## VAlO$_{3}$ (space group R-3), double counting: following, bands: r2scan, kelvin: 600
r²SCAN+DMFT at 600 K results
share of one kind of magnetic ion in the states at the poorer edge of the gap by DMFT: 88 %

## Ni2O3 (space group R-3c), double counting: following, bands: r2scan, kelvin: 600
r²SCAN+DMFT at 600 K results
share of one kind of magnetic ion in the states at the poorer edge of the gap by DMFT: 0.00 %

## VAl$_{2}$Se$_{4}$ (space group P-3m1), double counting: following, bands: r2scan, kelvin: 600
r²SCAN+DMFT at 600 K results
share of one kind of magnetic ion in the states at the poorer edge of the gap by DMFT: 21 %